MACE-MPA-0 (machine-learned potential) predicts that FePtNi5 (R3m) has a bulk modulus of 203 GPa.